crystal & space group & case & theory & magnetization M [μB per atom] \\
\hline
MnCoGe2 & C2/m & (100) facet, 5.5 Å thick layer & vdW-DF-cx & 0.9 \\
CoPd2Ni3 & Amm2 & (010) surface, 5.6 Å film & r2SCAN & 0.8 \\
CoCu2 & C2/m & (100) facet, 18.4 Å thick layer & PBEsol & 0.5 \\
Mn2FeSn & Ama2 & (100) facet, 6.3 Å thick layer & PBEsol & 2.1 \\